Computed values

Q: What does RPBE give for an O interstitial paired with a vacancy on the Al sublattice (Oᵢ–V_Al) in cubic LaAl₂ [Fd3̄m] (remark: not checked against measurements)?
A: The ΔEf relative to the most stable O site (Al-rich limit set by E_f = 0 for a native defect) is 1.68 eV, the ΔEf relative to the most stable O site (La-rich limit set by E_f = 0 for a native defect) is 0.49 eV and the ΔEf relative to the most stable O site (midpoint chemical potentials) is 1.07 eV.

Task: estimate the RPBE result for an O interstitial paired with a vacancy on the Zr sublattice (Oᵢ–V_Zr) in hexagonal Al₃Zr₄ [P6/mmm] (2e-site Zr vacancy) (remark: not checked against measurements; a lower pair with a displaced host atom isn't counted).
Answer: ΔEf relative to the most stable O site (Zr-rich limit set by E_f = 0 for a native defect) 2.07 eV, ΔEf relative to the most stable O site (Al-rich limit set by E_f = 0 for a native defect) 0.88 eV and ΔEf relative to the most stable O site (midpoint chemical potentials) 1.48 eV

Task: estimate the RPBE result for interstitial O next to a vacancy of Al in PtAl2 [Fm-3m] (remark: not checked against measurements; a lower pair with a displaced host atom isn't counted; a host atom left its site as it relaxed; only metastable, as the same atoms are lower as a pair).
Answer: ΔEf relative to the most stable O site (Pt-rich limit set by E_f = 0 for a native defect) 1.88 eV, ΔEf relative to the most stable O site (Al-rich limit set by E_f = 0 for a native defect) 3.55 eV and ΔEf relative to the most stable O site (midpoint chemical potentials) 2.49 eV

Task: estimate the r2SCAN result for an O interstitial paired with a vacancy on the W sublattice (Oᵢ–V_W) in hexagonal WAl₅ [P6₃22] (remark: not checked against measurements).
Answer: ΔEf relative to the most stable O site (Al-rich limit set by E_f = 0 for a native defect) 0.67 eV, ΔEf relative to the most stable O site (W-rich limit set by E_f = 0 for a native defect) 3.33 eV and ΔEf relative to the most stable O site (midpoint chemical potentials) 2.00 eV

Task: estimate the r2SCAN result for an O interstitial paired with a vacancy on the Al sublattice (Oᵢ–V_Al) in cubic ScAl₂ [Fd3̄m] (remark: not checked against measurements).
Answer: ΔEf relative to the most stable O site (Al-rich limit set by E_f = 0 for a native defect) 1.67 eV, ΔEf relative to the most stable O site (Sc-rich limit set by E_f = 0 for a native defect) 0.60 eV and ΔEf relative to the most stable O site (midpoint chemical potentials) 1.14 eV

Q: What does PBEsol give for interstitial O next to a vacancy of Al in Al3V [I4/mmm] (vacancy on the 4d Al site, D022 structure) (remark: not checked against measurements; it's magnetic in only some functionals)?
A: The ΔEf relative to the most stable O site (Al-rich limit set by E_f = 0 for a native defect) is 3.11 eV, the ΔEf relative to the most stable O site (V-rich limit set by E_f = 0 for a native defect) is 0.72 eV and the ΔEf relative to the most stable O site (midpoint chemical potentials) is 1.61 eV.